First-principles data

Task: estimate the LDA result for perovskite BaTiO3 with 4 Ca for Ba in 8 formula units (one quasi-random cell, stress-free, space group Pmm2, pseudocubic axes a ≤ b ≤ c, single domain at 0 K and fixed strain) (remark: the same calculation in r2SCAN+rVV10 missed its lab check; the perovskite cell's tilts and polarity may come from its cation order; the cell is polar, so this may be a frozen ferroelectric's response).
Answer: relative permittivity εr in the b direction from the D–E chord between ±1 MV/cm 161, induced polarisation along the b axis at 1 MV/cm 14.15 μC/cm² and stored energy density at 1 MV/cm along the b axis 5.54 J/cm³